Computed values

According to PBE0-D3(BJ) on r²SCAN+rVV10 geometries, the reaction Si-O + HCl → Si-Cl + H-O of one molecule with one Si-O bond in amorphous SiOₓ with x = 1.5 (modelled as Si44O66) (at one 1.66 Å bond picked for a low transition state, with the attacked Si bonded to 3 O and 1 Si, and the leaving O to 2 Si at an angle of 121° to the bond) (remark: the glass is a bond-switching model; a higher saddle may lie on the way) has a calculated Eg (Γ point, TS) of 4.50 eV. At the PBE0-D3(BJ) on r²SCAN+rVV10 geometries level, the reaction Si-O + NH3 → Si-NH2 + H-O of one molecule with one Si-O bond in amorphous SiO2 of low density (at one 1.61 Å bond picked as typical, with the attacked Si bonded to 4 O, and the leaving O to 2 Si at an angle of 146° to the bond) (remark: the glass is a bond-switching model) shows a calculated Γ-point band gap of the cell before the molecule is introduced of 8.24 eV, a calculated Eg (Γ point, TS) of 7.07 eV and a calculated zone-center band gap of the reacted supercell of 6.77 eV. At the PBE0-D3(BJ) on r²SCAN+rVV10 geometries level, the reaction Si-O + HBr → Si-Br + H-O of one molecule with one Si-O bond in SiOₓ (amorphous, x = 1.75, cell formula Si40O70) (a 1.63 Å bond chosen as representative, in a 147° Si–O–Si bridge, with 3 O and 1 Si on the attacked Si and 2 Si on the leaving O) (remark: the glass is a bond-switching model; the attacked bond doesn't fully break) shows a calculated zone-center band gap of the reacted supercell of 5.86 eV. At the PBE0-D3(BJ) on r²SCAN+rVV10 geometries level, the reaction Ga-O + HCl → Ga-Cl + H-O of one molecule with one Ga-O bond in Ga2O3 (amorphous) (site: one bond selected for low TS energy, length: 2.03 Å, attacked Ga neighbours: 5 O, leaving O neighbours: 4 Ga, angles to the bond at O: 92°, 94°, 138°) (remark: a learned potential made the glass) shows a calculated Γ-point band gap of the cell before the molecule is introduced of 4.58 eV. According to PBE0-D3(BJ) on r²SCAN+rVV10 geometries, the reaction Se-Se + CH3OH → Se-OCH3 + H-Se of one molecule with one Se-Se bond in GeSe2 (amorphous) (at one 2.31 Å bond picked for a low product, with the attacked Se bonded to 1 Se and 1 Ge, and the leaving Se to 1 Se and 1 Ge at an angle of 108° to the bond) (remark: a learned potential made the glass; the highest of 2 saddles) has a calculated Eg (Γ point, TS) of 1.71 eV. At the r²SCAN+rVV10 level, the reaction Si-O + HCl → Si-Cl + H-O of one molecule with one Si-O bond in amorphous SiOCN with 11% H (modelled as Si40O40N18C10H14) (at one 1.62 Å bond picked as typical, with the attacked Si bonded to 3 O and 1 N, and the leaving O to 2 Si at an angle of 120° to the bond) (remark: the glass is a bond-switching model; the attacked bond doesn't fully break) shows a calculated zone-center band gap of the reacted supercell of 4.73 eV. At the PBE0-D3(BJ) on r²SCAN+rVV10 geometries level, the reaction Si-O + NH3 → Si-NH2 + H-O of one molecule with one Si-O bond in HfSiO4 (amorphous) (one reaction site chosen for a low transition state: 1.59 Å bond, attacked Si 4-fold coordinated by O, leaving O linked to 1 Si and 1 Hf at 117° from the bond) (remark: a learned potential made the glass) shows a calculated Γ-point band gap of the cell before the molecule is introduced of 6.72 eV and a calculated Eg(Γ) of the cell in the reactant complex of 6.83 eV. According to PBE0-D3(BJ) on r²SCAN+rVV10 geometries, the reaction Hf-N + HCl → Hf-Cl + H-N of one molecule with one Hf-N bond in amorphous Hf2Si2O5N2 (at one 2.01 Å bond picked for a low transition state, with the attacked Hf bonded to 3 O and 2 N, and the leaving N to 4 Hf at angles of 96°, 103° and 151° to the bond) (remark: a learned potential made the glass; the molecule falls apart with no barrier; the attacked bond doesn't fully break) has a calculated zone-center band gap of the reacted supercell of 4.65 eV. At the PBE0-D3(BJ) on r²SCAN+rVV10 geometries level, the reaction Si-H + NH3 → Si-NH2 + H2 of one molecule with one Si-H bond in amorphous Si:H at 10 at.% H concentration (cell composition H12Si108) (cleaving one typical 1.5 Å bond, attacked Si center with r_Si–H = 1.50 Å and r_Si–Si = 2.33/2.35/2.48 Å, leaving H coordinated by 1 Si) (remark: a learned potential made the glass; the molecule is no longer intact at the start) shows a calculated Eg(Γ) of the cell in the reactant complex of 2.08 eV. According to r²SCAN+rVV10, the reaction Si-CH3 + H2S → Si-SH + CH4 of one molecule with one Si-CH3 bond in amorphous SiC:H with a hydrogen content of 42 at.% (simulation cell Si40C44H60) (one 1.89 Å bond taken as a low-product site, its attacked Si bound to 4 C and its leaving C bound to 3 H and 1 Si at 104°, 109° and 122° to the bond) (remark: the glass is a bond-switching model) has a calculated Γ-point band gap of the cell before the molecule is introduced of 2.92 eV, a calculated Eg(Γ) of the cell in the reactant complex of 2.94 eV and a calculated zone-center band gap of the reacted supercell of 2.93 eV. According to PBE0-D3(BJ) on r²SCAN+rVV10 geometries, the reaction Nb-O + HBr → Nb-Br + H-O of one molecule with one Nb-O bond in amorphous Nb2O5 (at one 1.94 Å bond picked as typical, with the attacked Nb bonded to 7 O, and the leaving O to 2 Nb at an angle of 166° to the bond) (remark: a learned potential made the glass) has a calculated Γ-point band gap of the cell before the molecule is introduced of 4.86 eV and a calculated Eg(Γ) of the cell in the reactant complex of 4.50 eV. At the PBE0-D3(BJ) on r²SCAN+rVV10 geometries level, the reaction Mg-O + HCl → Mg-Cl + H-O of one molecule with one Mg-O bond in MgSiO3 (amorphous) (reacting bond 1.88 Å, picked for a low product, attacked Mg CN(O) = 4, leaving O CN = 1 Si + 2 Mg, angles to the bond 118°/119°) (remark: a learned potential made the glass) shows a calculated Γ-point band gap of the cell before the molecule is introduced of 6.18 eV.